When In_{Si} in MgNi2Si2 (I4/mmm, tetragonal) (1 in 10) is calculated with GGA-PBEsol, the density of states N(E) averaged over approximately E_F ± 0.4 eV is 0.485 states/eV per atom.